DFT results

Formula	Symmetry	System	Theory	Longitudinal (P-wave) modulus fed into AMSET [GPa]
CsInSb4	C2, No. 5	temperature: 600, bands: hse06, carriers: electrons, doping: 19	strained cells' stresses (r2SCAN+rVV10)	30